Simulation summary

Calculations on ordered Mg0.5Zn0.5O (P3m1) with HSE06@PBE yield a calculated band gap of 3.59 eV. Experiment gives Mg0.5Zn0.5O (alloy) a band gap of 4.5 eV (film, metastable solid solution).

Calculations on VMo3 (Cmmm) with PET-OMAD-S (machine-learned potential) yield a volume of 14.7 Å³/atom.

With GGA-PBE, we obtain for a neutral O vacancy (4-fold site) in monoclinic HfO2 (P21/c) (24-atom cell) a mean outward shift of the defect site's first shell of neighbours of -0.004 Å and a largest shift of a host atom of 0.057 Å.

With GGA-PBE, we obtain for a Bi atom occupying a Mo lattice site in ordered W0.5Mo0.5Se2 (P-1) (1/4 substitution) (remark: doubtful) a net spin moment of the cell of 0.250 μB and a largest spin moment on one atom of 0.064 μB.

Calculations on Mg18Te17S (R3m) with HSE06@PBE yield a calculated widest gap near the Fermi level of 3.177 eV and a calculated gap between filled and empty levels of 3.177 eV.

With GGA-PBEsol, we obtain for the Hf3Ge2(100) surface (P4/mbm) (thickness t = 7.1 Å) a surface energy of 2.38 J/m2.

Calculations on Sn substituting for Bi in a sheet of BiSbS3 (1 in 4) with GGA-PBEsol yield a work function of 5.51 eV.

With PBE+D3(BJ), we obtain for In6Te2Se3S (Cm) a mean spacing of the layers of 8.441 Å.